DFT results

r2SCAN+U+rVV10 run on CuGdKO₃ (C2/m, #12) finished: bulk modulus = 93 GPa
r2SCAN run on Co2Ni6Cu3 (R-3m) finished: bulk modulus = 206 GPa
r2SCAN run on Zr₂Sr₃O₇ (I4/mmm, #139) finished: bulk modulus = 140 GPa
r2SCAN run on PdNbTi₂ (Fm3̄m, #225) finished: bulk modulus = 156 GPa
PBEsol run on NiSr₆ (Pnma, #62) finished: bulk modulus = 14 GPa
r2SCAN run on BeZn₄S₅ (I4̄m2, #119) finished: bulk modulus = 82 GPa
r2SCAN+rVV10 run on CuBS₂ (I4̄2d, #122) finished: bulk modulus = 127 GPa
r2SCAN run on Co₂YSi (Cmcm, #63) finished: bulk modulus = 134 GPa
r2SCAN run on Zr2Zn2Al (I4/mmm) finished: bulk modulus = 107 GPa
r2SCAN run on alpha-MoSi₂ finished: bulk modulus = 220 GPa [measured: bulk modulus 210 GPa]
r2SCAN+U run on V₁₅TiO₂₄ (P1, #1) finished: bulk modulus = 218 GPa
r2SCAN run on CaSO₄ (Pnma, #62) finished: bulk modulus = 37 GPa [measured: CaSO4 (anhydrite, Cmcm): bulk modulus 54.9 GPa (single crystal, 298 K, adiabatic)]